DFT results

| Crystal | Space group | Method | Result |
|---|---|---|---|
| ordered Ca₀.₅Sr₀.₅HfO₃ | Amm2 | PBE0@PBE | computed Eg 6.49 eV |
| TiVMoN₃ | P3m1 | PET-OMat-S (machine-learned potential) | elastic modulus C44 141.7 GPa |